crystal; space group; case; method; result
FeN2; Pnnm; -; PBEsol+SOC; "density of states within about 0.2 eV of the Fermi energy 0.786 states/eV per atom; maximum site-projected spin moment 0.072 μB; maximum absolute m_orb over all atomic sites 0.003 μB"
omega-phase Nb; -; ε = +3% along [1-100], all other strain components zero; DFT-HSE06; "density of states within about 0.2 eV of the Fermi energy 0.871 states/eV per atom; mean Fermi speed 5.377 10⁵ m/s; strain energy per atom 13.83 meV atom⁻¹; longitudinal stress in uniaxial tension (+) or compression (−) 7.676 GPa"